r²SCAN+D3(BJ) run on V2HfWS8 (Pmm2) finished: cell volume per atom = 18.6 Å3/atom
MACE-MPA-0 (machine-learned potential) run on CsSrSb2As2 (Pm, #6) finished: lowest zone-center optical phonon frequency (negative if imaginary) = 30.41 cm⁻¹
HLE16 run on NaBSiS4 (I-4, #82) finished: calculated minimum direct band gap = 4.305 eV
r²SCAN run on B8P3As4Sb (Pm, #6) finished: cell volume per atom = 13.4 Å3/atom
r²SCAN-L run on YCdCu (I4mm), on the lattice of YAgCu finished: D(E) averaged from about 0.2 eV below to about 0.2 eV above EF = 0.548 states/eV per atom, average Fermi velocity = 4.221 10⁵ m/s
PBEsol run on RbAsTe2 (R3m, #160) (remark: without LO-TO splitting) finished: highest-frequency Γ mode without LO–TO splitting = 182 cm⁻¹
PBEsol run on spinel dimagnesium silicate, -3% [111] uniaxial strain finished: calculated minimum direct band gap = 4.953 eV; vs observed: unstrained Mg2SiO4 (forsterite, Pnma): band gap 8.7 eV (300 K, normal-incidence specular reflectance)
MACE-MPA-0 (machine-learned potential) run on Ba2PdAgC (P4/mmm) finished: lowest zone-center optical phonon frequency (negative if imaginary) = 39.69 cm⁻¹
r²SCAN+rVV10 run on Nb2RuAg (P4/mmm, #123) finished: calculated band-gap energy = 0.00 eV
LDA run on Mo4Pt (R-3m) finished: calculated band-gap energy = 0.00 eV
HSE06+D3(BJ) run on Nb2PtS4Se2 (P3m1, #156) finished: calculated band-gap energy = 0.00 eV
LDA run on Ba2AgO4 (I4/mmm, #139) (remark: doubtful: the average over energy may be far from the value at the Fermi level itself, and can even change the other way) finished: D(E) averaged from about 0.2 eV below to about 0.2 eV above EF = 0.176 states/eV per atom
PBEsol run on Mg2AlIn3O8 (R-3m, #166) finished: static εr = 9.8
PET-OMat-S (machine-learned potential) run on Zr4GeC2S (P-6m2) finished: cell volume per atom = 16.1 Å3/atom
PET-OMat-S (machine-learned potential) run on Al5N4Sb (I-4m2, #119) (remark: without LO-TO splitting) finished: highest-frequency Γ mode without LO–TO splitting = 795 cm⁻¹
r²SCAN+D3(BJ)-ATM run on VTaP2 (Imm2) finished: formation energy per atom = -0.96 eV atom⁻¹
SevenNet-l3i5 (machine-learned potential) run on In3Ga2P2Sb3 (R3m, #160) (remark: without LO-TO splitting) finished: highest-frequency Γ mode without LO–TO splitting = 312 cm⁻¹
HSE12s run on CaLaRu2Sn2 (P4mm, #99), biaxial ε∥ = +1.5%, (001) plane finished: D(E) averaged from about 0.2 eV below to about 0.2 eV above EF = 0.436 states/eV per atom, elastic strain energy = 6.374 meV atom⁻¹, mean in-plane normal stress in the tension-positive convention = 2.828 GPa
mTASK run on PbCdSTe (R3m, #160) finished: harmonic mean of the directional hole effective masses = 0.572 mₑ
PBEsol run on MgCu2GeTeSe3 (Cm) (remark: doubtful: the gap is so narrow that the bands may be crossed or inverted) finished: calculated band-gap energy = 0.06 eV
HISS run on Zn2Al (Fm-3m, #225) finished: cell volume per atom = 18.2 Å3/atom
PBEsol run on ordered Hf0.75Zr0.25N (Pmm2, #25) finished: θD from the mean sound velocity = 539.9 K
LDA run on Zr2Ta2CoIrSi4 (C222, #21) finished: D(E) averaged from about 0.2 eV below to about 0.2 eV above EF = 0.951 states/eV per atom, spin polarization around the Fermi energy = -6.59 %, maximum site-projected spin moment = 0.667 μ_B
PBEsol run on Cd2InN (R-3m, #166) finished: elastic stiffness c13 = 48.63 GPa, elastic stiffness c33 = 98.16 GPa, elastic stiffness c44 = 26.91 GPa, direction-averaged Drude plasma frequency = 5.110 eV, ωp (basal plane) = 5.588 eV, ⟨ρλ⟩ (orientational average) = 14.76 10⁻¹⁶ Ω m²